a Si dangling bond (backed by one Ge, one O and one Si) with Sb in place of the Si near the interface of SiO2 on Si0.5Ge0.5(001) strained to Si, 0.7 Å into the Si0.5Ge0.5 from interface 2
functional: HSE
remark: one site in one model; this method missed its lab check
isotropic Sb-121 hyperfine coupling of the atom with the most spin (charge state -1): -2.1 MHz